Formula	Case	Functional	Remark	Quadrupole coupling C_Q of ¹⁷O [MHz]	Field-gradient asymmetry η
InGaZnO4 (amorphous, low density, 5.24 g/cm³)	O atom (bonded to 1 In and 3 Zn; 2.96 Å from the defect) at interstitial H (charge +1; as a hydroxyl; nearest metals Ga at 2.4 Å, Zn at 2.7 Å, Zn at 2.9 Å, Zn at 2.9 Å and Ga at 3.1 Å)	DFT-r2SCAN	such values missed their lab check; a learned potential made the glass	3.37	0.47